Computed values

Within r2SCAN, Hf₂TiN₃ [I4/mmm, no. 139] (temperature: 3500, phases: both) (remark: with its light atoms made heavier) is found to have an average diffusion constant of atoms in the liquid at T = 3500 K by ab initio MD of 5.9 10⁻⁵ cm²/s.